Simulation summary

crystal	symmetry	system	functional	remark	result
4H-carborundum	-	Ti-C pair (Ti_Si–C_i), 4H polytype, charge 0, Cs symmetry	HSE06 at r2SCAN's lattice	-	C–C bond length at the defect 1.337 Å
α-aluminum(III) oxide	R-3c	C-C pair (CO–CO), charge -1, C1 symmetry	PBEsol at r2SCAN's lattice	-	C–C bond length at the defect 1.587 Å
Si2N2O (disilicon dinitride oxide)	Cmc21	C-C pair (CN–CN), charge +2, C1 symmetry	r2SCAN meta-GGA	the structure may be metastable in r2SCAN	C–C bond length at the defect 1.423 Å; total spin magnetic moment 0 μB
α-quartz silicon(IV) oxide	-	C-C pair (CO–CO), charge -1, C1 symmetry	RPBE at r2SCAN's lattice	-	C–C bond length at the defect 1.496 Å
fluorinated monoclinic HfO2(-111), with 18.3 F per nm²	-	C atom (bonded to 2 C and N) of intact adsorbed aniline, coverage 0.76 per nm²	r2SCAN+rVV10	the surface is metastable, as it has a lower form; a bond of the surface opens	bond distance R(C–C) 1.39 Å; d_C-N 1.45 Å; vertical position with respect to the top non-H surface atom prior to adsorption 0.9 Å
uncovered (0001) face of ruthenium	-	C atom (bonded to 2 C and S, and to Ru of the surface) of intact adsorbed PhSH, coverage 0.99 per nm²	r2SCAN+rVV10	at best metastable, as a reacted form is lower	bond distance R(C–C) 1.44 Å; d_C-S 1.79 Å; distance from adsorbate C to the bonded surface Ru atom 2.12 Å; vertical position with respect to the top non-H surface atom prior to adsorption 2.1 Å